Q: What does r2SCAN give for an O atom (bonded to 1 In, 1 Ga and 2 Zn; 2.72 Å from the defect) at interstitial H (charge +1; as a hydroxyl; nearest metals In at 2.6 Å, In at 2.7 Å, Zn at 2.8 Å, Zn at 3.0 Å and In at 3.1 Å) in InGaZnO₄ (amorphous, low density, 5.53 g/cm³) (remark: such values missed their lab check; a learned potential made the glass; the sign means little, as η is near 1)?
A: The ¹⁷O quadrupolar coupling constant C_Q is -1.59 MHz and the asymmetry ηQ of the quadrupole coupling tensor is 0.99.